Calculated properties

Within r²SCAN, at 300 K with vibrations, the lutetium molybdenum oxide LuMoO4 (P-1, triclinic) is found to have a mean atomic volume at T = 300 K (r²SCAN, lattice vibrations included) of 12.60 Å3/atom.
La2InTe (Cmcm) was studied in r²SCAN+rVV10, at 300 K with vibrations, where its mean atomic volume at T = 300 K (r²SCAN, lattice vibrations included) equals 33.67 Å3/atom.